First-principles data

crystal  space group  system  functional  result
Ge₂SbSe₃  P2₁/m, No. 11  2D sheet, 2-layer stack  r2SCAN+rVV10  cleavage energy 0.41 J m⁻²
La₂YLuO₄Te₂  Amm2, No. 38  -  LDA  mixing energy relative to LaYO₂Te and LaLuO₂Te in the I4mm structure -0.020 meV atom⁻¹
(100)-oriented ordered Ba₀.₅Ca₀.₅Te₂ surface  P4/nbm, No. 125  thickness t = 3.4 Å  PET-MAD-S 1.6 (machine-learned potential)  surface formation energy 0.48 J m⁻²
Mn5Si3-type Y₅Si₃  -  Au_{Si}, 1 out of 12  SevenNet-l3i5 (machine-learned potential)  substitution energy E_sub 0.10 eV